[MACE-MPA-0 (machine-learned potential)] RbLiTi4O8 (rubidium lithium titanium oxide) in F-43m, cubic: volume = 12.5 Å^3/atom
[PET-MAD-S 1.6 (machine-learned potential)] Ag3Bi2ScSe6 (silver bismuth scandium selenide) in P-3m1, trigonal: volume = 23.9 Å^3/atom
[DFT-PBEsol] CdMgSSe in P3m1, trigonal: volume = 25.4 Å^3/atom
[DFT-PBE] PtNi2GaAl2 in Cmmm: volume = 13.2 Å^3/atom
[DFT-r2SCAN] ordered Ge0.5Si2.5N4 in Pm, monoclinic, +2% biaxial strain in the (001) plane: volume = 11.0 Å^3/atom
[PET-OMat-S (machine-learned potential)] L12 Al3Ti in Pm-3m, cubic: volume = 15.8 Å^3/atom
[PET-MAD-S 1.6 (machine-learned potential)] PbSi6C7 in R3m, rhombohedral, -0.5% biaxial strain in the (0001) plane: volume = 11.3 Å^3/atom
[rigid-ion Morse (force field)] Sr2SnTiO6 (strontium tin titanium oxide) in P4/mmm, tetragonal: volume = 12.8 Å^3/atom
[DFT (LDA)] ordered AlP0.5Sb0.5 in R3m, rhombohedral, -0.5% biaxial strain in the (0001) plane: volume = 23.8 Å^3/atom
[GFN1-xTB (tight binding)] RuCo3Si8 (ruthenium cobalt silicide) in C2/m, monoclinic, at 1.5 GPa: volume = 14.2 Å^3/atom
[MACE-MPA-0+D3(BJ) (machine-learned potential)] Bi2O2BrI in P4mm: volume = 22.0 Å^3/atom
[SevenNet-l3i5 (machine-learned potential)] SnCSi6 in P-42m, tetragonal, -0.5% biaxial strain in the (001) plane: volume = 19.0 Å^3/atom